Simulation summary

crystal, case, theory, remark, molecular adsorption energy (negative if bound) [eV]
clean (0001) facet of Ru, "bis(ethylcyclopentadienyl)ruthenium adsorbed on a full inhibitor layer of butanoic acid (bound by nPrCOOH → C4H7O2* + ½ H2; 6.3 per nm²), less one molecule per cell,, supercell area of 1.57 nm²", optB88-vdW//r²SCAN+rVV10, not checked against measurements, -0.69
"model SiOCH: methylated a-SiO2, 2.8 Si-CH3 nm⁻², 1.4 OH nm⁻²", "MoO2Cl2 adsorbed on a full inhibitor layer of trimethoxy(propyl)silane (bound by Si(nPr)(OMe)3 + H* → SiC5H13O2* + CH4O; 0.7 per nm²), supercell area of 1.45 nm²", rev-vdW-DF2//r²SCAN+rVV10, not checked against measurements; one patch of a glass that a learned potential made; the slab may have a lower form, -0.43